Calculated properties

Within LDA, a neutral Te interstitial in WMo2VTe8 (space group P3m1) (36-atom cell, from the pure elements) (remark: doubtful: it includes the strain energy of another functional's geometry) is found to have a defect formation enthalpy ΔH_f of 1.1 eV. A neutral Sc interstitial in Sc7P3 (space group P63mc) (40-atom cell, Sc-rich) was studied in r2SCAN+rVV10, where its defect formation enthalpy ΔH_f equals 3.6 eV. Within PBEsol, a neutral aluminum vacancy defect (VAl) in Al1 Nb1 Ni1 Ru1 (space group I-4m2) (32-atom cell, chemical potentials of the pure elements) is found to have a defect formation enthalpy ΔH_f of 2.8 eV. A neutral mercury-on-tellurium antisite (HgTe) in Hg4 S2 Se1 Te1 (space group Pmm2) (32-atom cell, chemical potentials of the pure elements) was studied in PBEsol, where its defect formation enthalpy ΔH_f equals 0.9 eV. A neutral selenium vacancy defect (VSe) (site 3 of 3) in ordered HfSe1.5Te0.5 (space group P2/m) (24-atom cell, chemical potentials of the pure elements) was studied in MACE-MPA-0+D3(BJ) (machine-learned potential), where its defect formation enthalpy ΔH_f equals 3.5 eV. Within r2SCAN, a neutral strontium-on-lead antisite (SrPb) in Pb6 Sr1 Y1 (space group Fm-3m) (32-atom cell, chemical potentials of the pure elements) is found to have a defect formation enthalpy ΔH_f of -0.3 eV. A neutral chromium vacancy defect (VCr) (site 1 of 2) in Cr4 Fe1 Mg1 O8 (space group Imm2) (28-atom cell, chemical potentials of the pure elements) was studied in HSE06 (remark: doubtful: it includes the strain energy of another functional's geometry), where its defect formation enthalpy ΔH_f equals 5.9 eV. Within PBEsol, a neutral Ag interstitial in FrAg3S2 (space group P-3m1) (36-atom cell, from the pure elements) is found to have a defect formation enthalpy ΔH_f of 1.2 eV. Within r2SCAN+SOC, a neutral sulfur vacancy defect (VS) (6-fold site) in La6 S8 Y1 (space group I4/mmm) (30-atom cell, chemical potentials of the pure elements) (remark: doubtful: it includes the strain energy of another functional's geometry) is found to have a defect formation enthalpy ΔH_f of 5.3 eV. Within PBEsol, a neutral nitrogen vacancy defect (VN) in Ca3 N1 (space group P6_3/mcm) (24-atom simulation cell, Ca-rich chemical potentials) is found to have a defect formation enthalpy ΔH_f of 0.2 eV. A neutral Mg vacancy (14-fold site) in Mg5GaSn (space group P4/mmm) (28-atom cell, from the pure elements) was studied in rMS-RPBEl (remark: doubtful: it includes the strain energy of another functional's geometry), where its defect formation enthalpy ΔH_f equals 0.0 eV. Within MACE-MPA-0 (machine-learned potential), a neutral zirconium vacancy defect (VZr) (site 2 of 4) in C1 Hf4 N7 Zr4 (space group Cm) (48-atom cell, chemical potentials of the pure elements) is found to have a defect formation enthalpy ΔH_f of 2.6 eV.